Within MS-B86bl, a (1 0 0) slab of plumbic oxide (PbO$_2$) (space group Pnma) (8.1 Å thin film) (remark: doubtful: it includes the strain energy of another functional's geometry) is found to have a surface energy γ of 0.4 J m-2.

CoCrP$_2$(0 1 0) (space group P2$_1$/m) (10.7 Å thin film) was studied in PET-OMat-S (machine-learned potential), where its surface energy γ equals 1.8 J m-2.

Within MACE-MPA-0 (machine-learned potential), SnSi$_3$C$_2$Ge$_2$(11$\bar{2}$0) (space group P3m1) (7.2 Å thin film) is found to have a surface energy γ of 0.7 J m-2.

Pt$_3$Au(1 1 0) (space group Pmmm) (11.4 Å thin film) was studied in WC (remark: doubtful: it includes the strain energy of another functional's geometry), where its surface energy γ equals 1.6 J m-2.

Within PET-OMat-S (machine-learned potential), HfCoNiIn(1 1 0) (space group F$\bar{4}$3m) (8.7 Å thin film) is found to have a surface energy γ of 1.5 J m-2.

The (10-11) surface of Hf5N4 (space group R-3m) (11.0 Å film) was studied in DFT-r2SCAN (remark: doubtful: the cells may differ in a second way, such as a distortion that only some of them made, so their differences needn't come from the stated change), where its surface energy γ equals 2.0 J m-2.

Within DFT-r2SCAN, Sc$_2$Zr$_3$C$_4$(1 1 0) (space group C2/m) (12.5 Å thin film) is found to have a surface energy γ of 2.9 J m-2.

In$_5$GaAs$_2$Sb$_4$(1 0 0) (space group C2) (6.7 Å thin film) was studied in DFT (LDA) (remark: doubtful: it includes the strain energy of another functional's geometry), where its surface energy γ equals 0.6 J m-2.

Within DFT-PBEsol, AgAl$_3$(0 1 0) (space group Pmmn) (6.0 Å thin film) is found to have a surface energy γ of 1.2 J m-2.

The (110) surface of CoPt2Ni (space group Pmm2) (8.6 Å film) was studied in r²SCAN+rVV10 (remark: doubtful: it includes the strain energy of another functional's geometry), where its surface energy γ equals 2.1 J m-2.

Mg$_4$Pt$_2$InAl(11$\bar{2}$0) (space group P$\bar{6}$m2) (11.2 Å thin film) was studied in HSEsol (remark: doubtful: it includes the strain energy of another functional's geometry), where its surface energy γ equals 1.3 J m-2.

Within PET-OMAD-S (machine-learned potential), Hf$_2$Nb$_2$CN$_2$(0 1 0) (space group Imm2) (11.1 Å thin film) is found to have a surface energy γ of 1.7 J m-2.

LiSnS$_2$(10$\bar{1}$0) (space group R$\bar{3}$m) (5.4 Å thin film) was studied in CHGNet 0.3.0 (machine-learned potential), where its surface energy γ equals 0.2 J m-2.

The (10-10) surface of Ca6NiSb2 (space group P-62m) (14.2 Å film) was studied in DFT-PBEsol, where its surface energy γ equals 0.6 J m-2.

CaH$_2$F$_4$(0 1 0) (space group Fddd) (7.5 Å thin film) was studied in DFT-HSE06, where its surface energy γ equals 0.4 J m-2.

Within HSE12, the (110) surface of Pd4In3Al (space group P4/mmm) (11.1 Å film) (remark: doubtful: it includes the strain energy of another functional's geometry) is found to have a surface energy γ of 1.0 J m-2.

Within HISS, MgRh$_2$Si(0 0 1) (space group Cmcm) (14.0 Å thin film) (remark: doubtful: it includes the strain energy of another functional's geometry) is found to have a surface energy γ of 1.9 J m-2.

The (001) surface of Al2Ge2O7 (space group C2/c) (4.6 Å film) was studied in SCAN (remark: doubtful: it includes the strain energy of another functional's geometry), where its surface energy γ equals 1.6 J m-2.

Within PET-OMat-S (machine-learned potential), Au$_3$Ag(11$\bar{2}$0) (space group P$\bar{6}$m2) (4.3 Å thin film) is found to have a surface energy γ of 0.9 J m-2.

HfTa$_2$MoC$_4$(0 1 0) (space group C2/m) (4.7 Å thin film) was studied in DFT-HSE06 (remark: doubtful: it includes the strain energy of another functional's geometry), where its surface energy γ equals 3.6 J m-2.

Ta$_3$V$_2$Mo$_3$(0 1 0) (space group Immm) (9.0 Å thin film) was studied in DFT-HSE06 (remark: doubtful: it includes the strain energy of another functional's geometry), where its surface energy γ equals 2.9 J m-2.

Within GAM, MgSc$_2$N(11$\bar{2}$0) (space group P6$_3$/mmc) (6.4 Å thin film) (remark: doubtful: it includes the strain energy of another functional's geometry) is found to have a surface energy γ of 1.5 J m-2.

Within DFT-HSE06, MgTl$_2$SiSe$_4$(1 0 0) (space group I$\bar{4}$2m) (7.9 Å thin film) is found to have a surface energy γ of 0.1 J m-2.

Within r²SCAN+rVV10, SrPb$_2$Te$_3$(11$\bar{2}$0) (space group P$\bar{3}$m1) (11.5 Å thin film) (remark: doubtful: it includes the strain energy of another functional's geometry) is found to have a surface energy γ of 0.6 J m-2.